Ti2In (I4/mmm) by DFT-HSE06 -> volume 18.2 Å³ per atom
Li2CaI4 (C2/m) by PET-OMat-S (machine-learned potential) -> volume 37.9 Å³ per atom
Al6P5As (C2) by r2SCAN+D3(BJ)-ATM -> volume 20.7 Å³ per atom
Cs2CdSbH (P21/m) by mBEEF -> volume 40.6 Å³ per atom
MgZn2S2Te (Imm2) by SevenNet-l3i5 (machine-learned potential) -> volume 24.3 Å³ per atom
MgHf2In (P4/mmm) by DFT-PBEsol -> volume 20.7 Å³ per atom
BaSrNiO4 (Cmcm) by PET-OMat-S (machine-learned potential) -> volume 14.5 Å³ per atom
TaTiCo6 (Cmmm) by DFT-r2SCAN (remark: doubtful) -> volume 12.0 Å³ per atom